DFT results

In3AlMg2Te8 [C2] by DFT-PBEsol → enthalpy of formation -0.44 eV per atom
LaNbPO [P4/nmm], (100) surface, 6.0 Å film by DFT-HSE06 → theoretical band gap 0.00 eV
LaBa4O5 [I4], (100) surface plane, thickness t = 17.1 Å by DFT-HSE06 → vacuum work function 2.40 eV
Bi4Pt3Te2 [P31m], (10-10) surface plane, thickness t = 18.3 Å by HISS → theoretical band gap 0.00 eV
Al3ZnTi2, slab cut parallel to the (100) plane, ca. 8 Å thick, in the ordered crystal's own setting, outermost Al sites occupied by In by DFT-PBEsol → vacuum work function 4.40 eV
potassium magnesium trichloride (KMgCl3) [P4/mbm], Te_Cl center (4-fold site), on 1 of 24 sublattice sites by DFT-r2SCAN → net spin magnetic moment per cell 1 μ_B, max. atomic spin moment ms 0.529 μ_B
RhLiSe2 [P-3m1] by AM05 → hole effective mass mh* harmonically averaged over directions 0.926 m_0
Al5Rh2Hf [I4/mmm], Al_i^0 center, 40-atom supercell, referenced to the pure elements by DFT (LDA) (remark: doubtful: it includes the strain energy of another functional's geometry) → E_form 1.36 eV
half-Heusler IrTiAs [F-43m] by DFT-PBEsol (remark: doubtful) → electron effective mass 0.25 m_0
Sn2Al3CoLa3 [P-62m], (10-10) surface plane, thickness t = 12.8 Å by HSE12s → vacuum work function 3.12 eV
ZrYAs [P4/nmm], P_As center, on 1 of 8 sublattice sites by DFT-r2SCAN → a-axis lattice constant 4.114 angstrom, c 7.884 angstrom, doped-site bond distance d_avg, averaged over the 9 nearest neighbours 2.929 angstrom, relative change in volume per atom -0.689 %
chromium diarsenide (CrAs2) [Cmc21], (110) surface plane, thickness t = 8.8 Å by r²SCAN+rVV10 → max. atomic spin moment ms 3.186 μ_B